First-principles data

Calculations on Ba2 Co1 O6 Sb1 in Amm2 with r2SCAN+U (remark: the crystal is unstable) yield an energy to give off O2 of 1.09 eV per molecule.